Calculated properties

Crystal & Symmetry & Case & Method & Surface formation energy [J/m^2] & expt. \\
\hline
(0 0 1) orthorhombic RhGa$_{3}$ surface & Cmcm & terminated by Ga over RhGa & DFT-r2SCAN & 1.3 & - \\
(2 0 $\bar{1}$) monoclinic TaSb$_{2}$ surface & C2/m & terminated by Sb over Sb and Ta & DFT-r2SCAN & 0.8 & - \\
(0 1 0) monoclinic Zn(N$_{3}$)$_{2}$ surface & P2$_{1}$/c & terminated by N over N & r²SCAN+rVV10 & 0.2 & - \\
(1 0 0) tetragonal Ni$_{2}$CuZn$_{3}$ surface & P4/mmm & terminated by half a plane of Zn over Ni$_{2}$Cu & DFT-r2SCAN & 1.9 & - \\
(1 0 0) cubic LaIrSi surface & P2$_{1}$3 & terminated by Si over La & DFT-r2SCAN & 1.5 & - \\
(0 1 1) orthorhombic RbHg$_{2}$ surface & Imma & terminated by Rb over Hg & DFT-r2SCAN & 0.2 & - \\
(0 1 0) orthorhombic Ca$_{2}$PO$_{3}$N surface & Pnma & terminated by O over Ca$_{2}$PON & DFT-r2SCAN & 1.0 & - \\
(1 0 1) tetragonal CaIr$_{2}$Ge$_{2}$ surface & I4/mmm & terminated by Ge over Ir & DFT-r2SCAN & 1.6 & - \\
(1 1 1) cubic GdBe$_{13}$ surface & Fm$\bar{3}$c & terminated by half a plane of Be over half a plane of Be, half a plane of Be and 3 Be & DFT-r2SCAN & 2.6 & - \\
(1 0 0) orthorhombic La$_{2}$Rh$_{3}$Al$_{9}$ surface & Cmcm & terminated by LaRhAl$_{2}$ over Al & DFT-r2SCAN & 1.4 & - \\
(1 1 1) Heusler MgNi$_{2}$In surface & - & terminated by half a plane of Mg over Ni & DFT-r2SCAN & 1.6 & - \\
C & R-3m & (0001) surface, ending in C over C & r²SCAN+rVV10 & 0.2 & C (graphite, P63/mmc): surface energy = 0.11 J/m² ((0001) face, basal plane, approximate) \\
(1 0 0) CsCl-type NiSi surface & - & terminated by half a plane of Ni over Si & DFT-r2SCAN & 0.4 & - \\
(10$\bar{1}$1) trigonal Hf$_{2}$NbC$_{3}$ surface & P$\bar{3}$m1 & terminated by half a plane of Nb over C & DFT-r2SCAN & 2.6 & - \\
(10$\bar{1}$1) hexagonal Mg$_{2}$PtSi surface & P6$_{3}$/mmc & terminated by Mg over MgSi & DFT-r2SCAN & 1.1 & - \\
(1 1 1) CsCl-type IrGa surface & Pm$\bar{3}$m & terminated by half a plane of Ga over Ir & DFT-r2SCAN & 1.6 & - \\